{"formula": "trigonal Ga3InAs2Sb2(11-20)", "sg": "P3m1", "case": "film thickness 4.3 Å", "xc": "DFT (r2SCAN)", "avg. NN distance r_NN [Å]": 2.477, "slab thickness d between the centres of the outermost atoms [Å]": 3.237, "minimum distance between any two atoms [Å]": 2.395}
{"formula": "GeSi2C2Sn", "sg": "I-4m2", "xc": "r2SCAN+rVV10", "electronic DOS in a window of about ±0.2 eV centered on the Fermi energy [states/eV per atom]": 0.086}